Relaxed structures from a DFT study of an ordered monolayer of the phosphonic acid C6H7O3P (R-PO(OH)2 → RPO3H* + ½ H2, R = phenyl) on bare ZrN(100)

They can include metastable forms, forms that only their symmetry keeps from distorting, and reference structures, such as a clean host or a free molecule. Many lattices were held, and may come from another functional. Learned potentials proposed many of the starting structures, and made any amorphous part.

A slab (12 C, 12 H, 16 N, 6 O, 2 P and 16 Zr atoms), relaxed in rev-vdW-DF2 with the first 16 atoms held:
64
Lattice="5.386 -3.5906 0 3.5906 5.386 0 0 0 36" pbc="T T F"
N 2.693 -1.795 1
Zr 4.937 -1.347 1
N 0 0 1
Zr 2.244 0.449 1
N 4.488 0.898 1
Zr 6.732 1.346 1
N 1.795 2.693 1
Zr 4.04 3.142 1
Zr 2.693 -1.795 3.289
N 4.937 -1.347 3.289
Zr 0 0 3.289
N 2.244 0.449 3.289
Zr 4.488 0.898 3.289
N 6.732 1.346 3.289
Zr 1.795 2.693 3.289
N 4.04 3.142 3.289
N 2.692 -1.796 5.624
Zr 4.938 -1.35 5.579
N 7.179 -0.897 5.644
N 0.001 -0.001 5.645
Zr 2.24 0.453 5.569
N 4.488 0.897 5.625
Zr 6.738 1.344 5.569
Zr 4.035 3.141 5.579
N 4.922 -1.365 7.847
N 2.254 0.468 7.814
N 6.746 1.363 7.814
N 4.028 3.121 7.847
Zr 7.172 -0.89 7.94
Zr 0.01 -0.006 7.941
Zr 4.479 0.899 7.88
Zr 6.289 3.583 7.88
O 2.501 -1.658 10.08
O 6.809 -0.642 10.065
O 0.379 -0.246 10.065
O 4.69 0.773 10.08
H 3.836 -1.57 10.809
H 4.257 2.04 10.809
P 5.584 -0.223 10.878
P 4.828 4.171 10.879
O 4.713 -1.444 11.321
O 4.036 2.897 11.322
H 2.133 1.462 11.608
H 7.711 1.633 11.609
C 1.699 -0.481 12.45
C 6.083 0.486 12.45
C 2.078 0.864 12.519
C 7.179 1.353 12.519
H 4.535 -0.534 13.567
C 5.393 0.137 13.621
H 4.942 3.085 13.568
C 5.232 4.135 13.622
H 4.873 -2.869 13.795
C 2.365 1.448 13.753
C 7.606 1.843 13.753
H 2.658 2.498 13.794
C 1.924 -0.661 14.855
C 5.828 0.626 14.854
C 2.269 0.691 14.923
C 6.944 1.463 14.923
H 5.295 0.338 15.764
H 5.453 4.123 15.765
H 2.475 1.158 15.89
H 7.295 1.835 15.89

A slab (12 C, 12 H, 16 N, 6 O, 2 P and 16 Zr atoms), relaxed in rev-vdW-DF2 with the first 16 atoms held:
64
Lattice="-1.7953 8.9766 0 -4.4883 -0.8977 0 0 0 36" pbc="T T F"
Zr -2.244 -0.449 1
N 0 0 1
N -2.693 1.795 1
Zr -0.449 2.244 1
Zr -3.142 4.04 1
N -0.898 4.488 1
N -3.591 6.284 1
Zr -1.347 6.732 1
N -2.244 -0.449 3.289
Zr 0 0 3.289
Zr -2.693 1.795 3.289
N -0.449 2.244 3.289
N -3.142 4.04 3.289
Zr -0.898 4.488 3.289
Zr -3.591 6.284 3.289
N -1.347 6.733 3.289
Zr -2.246 -0.447 5.565
Zr -0.455 2.243 5.554
Zr -3.14 4.039 5.57
N -0.897 4.486 5.64
Zr -5.827 5.833 5.555
N -1.796 8.975 5.634
N -2.699 1.795 5.663
N -3.583 6.285 5.658
N -2.26 -0.438 7.84
N -0.481 2.224 7.794
N -5.789 5.83 7.797
Zr -0.002 0.006 7.876
Zr -2.707 1.79 7.937
Zr -5.384 3.589 7.887
N -3.137 4.052 7.856
Zr -3.575 6.283 7.924
O -3.201 6.596 10.026
O -3.134 1.901 10.066
O -5.279 3.318 10.12
O -1.891 8.786 10.078
H -2.251 4.219 10.712
H -3.216 -0.612 10.768
P -2.848 7.834 10.849
P -3.997 2.872 10.869
O -3.151 4.161 11.181
O -2.362 -0.41 11.277
H -4.841 5.607 11.516
C -5.319 5.915 12.446
C -2.061 7.479 12.422
C -4.403 2.273 12.527
H -2.566 1.16 12.681
H -1.762 4.282 12.753
C -3.458 1.49 13.207
C -1.027 3.647 13.237
C -2.645 7.899 13.624
H -3.61 8.398 13.604
H -3.739 5.122 13.667
C -4.693 5.652 13.662
C -3.653 1.15 14.545
C -1.205 3.325 14.582
C -2.008 7.642 14.839
C -5.28 6.062 14.86
H -2.912 0.534 15.061
H -2.081 3.707 15.112
C -4.77 1.616 15.238
H -4.782 5.853 15.811
H -2.474 7.969 15.772
H -4.917 1.351 16.289

A slab (12 C, 12 H, 16 N, 6 O, 2 P and 16 Zr atoms), relaxed in rev-vdW-DF2 with the first 16 atoms held:
64
Lattice="5.386 -3.5906 0 3.5906 5.386 0 0 0 36" pbc="T T F"
N 2.693 -1.795 1
Zr 4.937 -1.347 1
N 0 0 1
Zr 2.244 0.449 1
N 4.488 0.898 1
Zr 6.732 1.346 1
N 1.795 2.693 1
Zr 4.04 3.142 1
Zr 2.693 -1.795 3.289
N 4.937 -1.347 3.289
Zr 0 0 3.289
N 2.244 0.449 3.289
Zr 4.488 0.898 3.289
N 6.732 1.346 3.289
Zr 1.795 2.693 3.289
N 4.04 3.142 3.289
N 2.693 -1.796 5.636
Zr 4.939 -1.35 5.579
N 0.002 -0.002 5.632
Zr 2.245 0.451 5.569
N 4.489 0.896 5.625
Zr 6.735 1.347 5.569
N 1.795 2.694 5.646
Zr 4.038 3.14 5.58
N 4.929 -1.368 7.847
N 2.254 0.468 7.813
N 6.744 1.364 7.812
N 4.024 3.122 7.847
Zr 2.705 -1.804 7.92
Zr 7.177 -0.889 7.936
Zr 4.479 0.896 7.887
Zr 3.603 5.375 7.898
O 6.016 3.743 10.022
O 6.849 -0.607 10.053
O 0.343 -0.176 10.122
O 4.662 0.713 10.108
H 5.188 -2.421 10.792
H 4.246 2.051 10.821
P 5.598 -0.267 10.867
P 4.826 4.178 10.875
O 4.845 -1.586 11.257
O 4.004 2.913 11.305
H 2.196 1.449 11.651
H 7.612 1.61 11.677
C 1.7 -0.498 12.458
C 6.01 0.428 12.47
C 2.098 0.841 12.551
C 7.09 1.308 12.58
H 4.471 -0.657 13.541
C 5.314 0.032 13.622
H 4.893 3.065 13.552
C 5.196 4.11 13.622
C 2.356 1.411 13.797
C 7.504 1.766 13.83
H 4.769 -2.945 13.903
H 2.655 2.46 13.855
C 1.87 -0.703 14.867
C 5.723 0.5 14.871
C 2.224 0.645 14.957
C 6.827 1.35 14.979
H 5.181 0.183 15.766
H 5.373 4.072 15.769
H 2.41 1.101 15.934
H 7.158 1.697 15.962

A slab (12 C, 12 H, 20 N, 6 O, 2 P and 20 Zr atoms), relaxed in rev-vdW-DF2 with the first 20 atoms held:
72
Lattice="0 11.6696 0 -4.4883 -0.8977 0 0 0 36" pbc="T T F"
Zr -2.244 -0.449 1
N 0 0 1
N -2.693 1.795 1
Zr -0.449 2.244 1
Zr -3.142 4.04 1
N -0.898 4.488 1
N -3.591 6.284 1
Zr -1.346 6.732 1
Zr -4.04 8.528 1
N -1.795 8.977 1
N -2.244 -0.449 3.289
Zr 0 0 3.289
Zr -2.693 1.795 3.289
N -0.449 2.244 3.289
N -3.142 4.04 3.289
Zr -0.898 4.488 3.289
Zr -3.591 6.284 3.289
N -1.346 6.732 3.289
N -4.04 8.528 3.289
Zr -1.795 8.977 3.289
Zr -2.247 -0.439 5.583
N -2.693 1.791 5.649
Zr -0.449 2.237 5.59
Zr -3.134 4.021 5.562
N -0.894 4.484 5.637
N -3.591 6.284 5.613
Zr -1.346 6.73 5.573
Zr -4.047 8.548 5.559
N -1.798 8.981 5.62
N -0.002 0.006 5.658
N -2.237 -0.439 7.849
N -3.121 4.06 7.82
Zr -3.592 6.287 7.77
N -4.055 8.508 7.82
Zr -2.696 1.8 7.918
N -0.459 2.228 7.869
Zr -0.9 4.508 7.904
N -1.347 6.732 7.874
Zr -1.8 8.963 7.862
Zr -0.001 11.657 7.94
O -0.568 4.423 10.032
O -2.938 2.043 10.147
O -2.063 9.007 10.079
O -4.227 10.404 10.084
H -0.659 8.942 10.748
P -3.379 9.365 10.815
P -4.178 2.612 10.888
H -1.437 2.205 10.984
H -3.15 5.275 11.052
O -4.17 8.015 11.051
O -0.566 2.331 11.476
H -1.898 0.015 11.578
C -3.075 4.836 12.05
C -3.561 3.541 12.289
C -2.907 9.97 12.435
C -2.165 11.16 12.499
H -2.091 6.564 12.881
C -2.483 5.564 13.081
C -3.472 2.989 13.573
H -3.824 8.364 13.555
C -3.236 9.283 13.61
C -1.756 -0.009 13.733
H -1.17 0.912 13.769
H -3.861 1.985 13.76
C -2.379 5.003 14.357
C -2.88 3.722 14.603
C -2.823 9.79 14.845
C -2.088 10.976 14.906
H -1.895 5.567 15.159
H -2.802 3.285 15.602
H -3.085 9.256 15.762
H -1.76 -0.304 15.874

A slab (12 C, 12 H, 20 N, 6 O, 2 P and 20 Zr atoms), relaxed in rev-vdW-DF2 with the first 20 atoms held:
72
Lattice="-3.5906 6.2836 0 -6.2836 -3.5906 0 0 0 36" pbc="T T F"
Zr -6.732 -1.347 1
N -4.488 -0.898 1
Zr -2.244 -0.449 1
N 0 0 1
N -7.181 0.898 1
Zr -4.937 1.346 1
N -2.693 1.795 1
Zr -7.63 3.142 1
N -5.386 3.591 1
Zr -3.142 4.04 1
N -6.732 -1.347 3.289
Zr -4.488 -0.898 3.289
N -2.244 -0.449 3.289
Zr 0 0 3.289
Zr -7.181 0.898 3.289
N -4.937 1.346 3.289
Zr -2.693 1.795 3.289
N -7.63 3.142 3.289
Zr -5.386 3.591 3.289
N -3.142 4.04 3.289
Zr -6.749 -1.344 5.572
N -4.487 -0.898 5.619
Zr -2.225 -0.453 5.579
N -7.18 0.894 5.64
Zr -4.935 1.364 5.58
N -2.696 1.793 5.634
N -9.871 2.694 5.643
Zr -7.635 3.123 5.573
N -5.388 3.593 5.638
Zr -3.141 4.039 5.584
N -6.721 -1.328 7.837
Zr -4.491 -0.896 7.762
N -7.651 3.152 7.836
Zr -6.279 -3.588 7.921
N -2.253 -0.472 7.855
Zr -7.182 0.895 7.923
N -4.915 1.34 7.858
Zr -2.682 1.793 7.897
Zr -5.394 3.584 7.898
N -3.142 4.038 7.893
O -0.242 0.255 10.079
O -6.942 1.126 10.054
O -2.476 1.541 10.096
O -5.698 3.385 10.134
H -3.896 1.521 10.802
P -1.482 0.639 10.883
P -6.073 2.071 10.88
H -5.764 4.785 10.877
O -2.262 -0.631 11.404
O -4.738 1.381 11.357
H -5.483 -1.273 11.566
H -8.679 1.263 11.825
C -6.145 -1.325 12.434
C -1.035 1.504 12.385
C -6.932 2.383 12.42
C -8.198 1.823 12.632
H -5.303 3.523 13.285
C -6.297 3.097 13.449
H -2.79 0.841 13.465
C -1.877 1.439 13.506
C -5.813 -0.638 13.602
H -4.901 -0.04 13.626
C -8.823 1.974 13.87
H -3.529 5.132 14.034
C -6.646 -0.706 14.718
C -1.538 2.129 14.669
C -6.931 3.25 14.68
C -8.192 2.684 14.892
H -2.196 2.08 15.541
H -6.44 3.812 15.479
H -6.386 -0.158 15.626
H -8.69 2.808 15.857

A slab (12 C, 12 H, 20 N, 6 O, 2 P and 20 Zr atoms), relaxed in rev-vdW-DF2 with the first 20 atoms held:
72
Lattice="0 11.6696 0 -4.4883 -0.8977 0 0 0 36" pbc="T T F"
Zr -2.244 -0.449 1
N 0 0 1
N -2.693 1.795 1
Zr -0.449 2.244 1
Zr -3.142 4.04 1
N -0.898 4.488 1
N -3.591 6.284 1
Zr -1.346 6.732 1
Zr -4.04 8.528 1
N -1.795 8.977 1
N -2.244 -0.449 3.289
Zr 0 0 3.289
Zr -2.693 1.795 3.289
N -0.449 2.244 3.289
N -3.142 4.04 3.289
Zr -0.898 4.488 3.289
Zr -3.591 6.284 3.289
N -1.346 6.732 3.289
N -4.04 8.528 3.289
Zr -1.795 8.977 3.289
Zr -1.352 6.747 5.529
N -2.69 1.789 5.634
Zr -0.443 2.229 5.578
Zr -3.141 4.03 5.583
N -0.897 4.487 5.643
N -3.594 6.287 5.589
Zr -4.044 8.542 5.594
Zr -2.249 11.215 5.589
N -0.003 -0.002 5.662
N -1.799 8.98 5.673
N -1.345 6.731 7.724
N -0.438 2.271 7.848
Zr -0.896 4.517 7.847
Zr -3.588 6.281 7.798
Zr -2.695 1.819 7.884
N -3.141 4.04 7.878
N -4.044 8.529 7.894
N -2.26 11.187 7.855
Zr -0.004 11.654 7.944
Zr -1.792 8.938 7.953
O -0.33 0.242 10.109
O -2.448 1.722 10.092
O -3.281 6.178 10.052
O -1.659 8.171 10.125
O -0.87 5.619 10.214
H -4.426 5.113 10.315
P -1.977 6.76 10.602
H -3.87 1.69 10.806
P -1.165 1.284 10.851
O -0.323 2.573 11.196
H -2.434 10.455 11.561
C -1.759 0.66 12.424
H -2.901 4.721 12.444
C -1.96 6.68 12.393
C -2.387 11.075 12.462
H -0.971 8.581 12.636
C -2.454 5.529 13.031
C -1.365 7.699 13.146
H -1.215 2.431 13.536
C -1.711 1.458 13.575
H -3.462 9.655 13.677
C -2.964 10.627 13.651
C -2.363 5.412 14.417
C -1.278 7.576 14.534
C -2.912 -0.249 14.8
C -2.285 0.998 14.762
H -2.758 4.52 14.91
H -0.815 8.374 15.119
C -1.776 6.436 15.168
H -3.374 -0.602 15.725
H -2.241 1.619 15.661
H -1.704 6.341 16.254

A slab (6 C, 6 H, 12 N, 3 O, 1 P and 12 Zr atoms), relaxed in rev-vdW-DF2 with the first 12 atoms held:
40
Lattice="-3.5906 6.2836 0 -4.4883 -0.8977 0 0 0 36" pbc="T T F"
Zr -2.244 -0.449 1
N 0 0 1
Zr -4.937 1.347 1
N -2.693 1.795 1
N -5.386 3.591 1
Zr -3.142 4.04 1
N -2.244 -0.449 3.289
Zr 0 0 3.289
N -4.937 1.347 3.289
Zr -2.693 1.795 3.289
Zr -5.386 3.591 3.289
N -3.142 4.04 3.289
Zr -2.249 -0.436 5.567
Zr -4.933 1.335 5.562
N -2.692 1.798 5.642
N -5.386 3.591 5.618
Zr -3.141 4.039 5.578
N -3.592 6.282 5.636
N -4.924 1.361 7.83
Zr -5.385 3.592 7.781
N -5.846 5.822 7.848
Zr -2.695 1.802 7.915
N -3.142 4.039 7.894
Zr -3.593 6.279 7.893
O -0.24 0.159 10.128
O -2.412 1.596 10.061
P -1.525 0.638 10.85
H -6.87 5.603 10.88
O -5.929 5.623 11.264
H -6.202 2.5 11.641
C -0.988 1.483 12.339
C -5.655 1.974 12.427
C -4.777 -0.093 13.348
H -3.725 6.007 13.278
C -5.128 2.679 13.511
H -5.262 3.762 13.56
C -4.253 0.615 14.429
C -4.422 2.001 14.507
H -3.693 0.087 15.205
H -3.991 2.554 15.345

A slab (6 C, 6 H, 12 N, 3 O, 1 P and 12 Zr atoms), relaxed in rev-vdW-DF2 with the first 12 atoms held:
40
Lattice="-3.5906 6.2836 0 -4.4883 -0.8977 0 0 0 36" pbc="T T F"
Zr -2.244 -0.449 1
N 0 0 1
Zr -4.937 1.347 1
N -2.693 1.795 1
N -5.386 3.591 1
Zr -3.142 4.04 1
N -2.244 -0.449 3.289
Zr 0 0 3.289
N -4.937 1.347 3.289
Zr -2.693 1.795 3.289
Zr -5.386 3.591 3.289
N -3.142 4.04 3.289
N -0.001 0.001 5.618
Zr -4.943 1.36 5.566
N -2.696 1.793 5.635
N -5.385 3.593 5.645
Zr -3.138 4.029 5.564
Zr -5.835 5.834 5.577
Zr -0.001 0.001 7.78
N -4.952 1.334 7.844
N -3.128 4.055 7.833
Zr -2.698 1.791 7.891
Zr -5.388 3.598 7.92
N -5.836 5.833 7.892
O -2.953 1.933 10.118
O -5.096 3.386 10.069
H -1.516 1.981 10.878
P -4.236 2.398 10.856
O -5.063 1.111 11.262
H -3.22 5.03 11.34
C -3.201 4.496 12.294
C -3.688 3.181 12.372
C -7.176 4.22 13.43
H -6.787 5.239 13.357
C -3.665 2.499 13.595
H -4.06 1.482 13.654
C -2.66 4.433 14.648
C -3.152 3.128 14.73
H -6.736 4.02 15.536
H -3.133 2.596 15.684
